Computed values

initially clean Si(100)-p(2×2) (asymmetric dimers) with 3.4 HF/nm² added, recoil ejection of SiF from the surface, outward momentum normal to the surface imparted to the entire SiF moiety, attached via 3 Si–Si bonds with its Si lying 1.51 Å beneath the topmost atom, 1.18 nm² simulation cell, 0 K by HSE06 on r²SCAN geometries (remark: the same calculation in r2SCAN missed its lab check on differences between elements' cohesive energies) → energy cost of removing a neutral SiF group with both fragment and surface held rigid 6.46 eV